Simulation summary

transition state for inward diffusion of O at CoAl(110) with mixed Al/Co termination, O areal density 1.5 nm⁻², path endpoints: lowest-energy subsurface sites ≤ 2.15 Å and 2.15–4.3 Å deep
functional: rev-vdW-DF2
ν⊥(O) (lower of two modes perpendicular to the path, fixed host): 242 1/cm
larger of the two oxygen normal-mode frequencies transverse to the reaction path with the host immobilized: 746 1/cm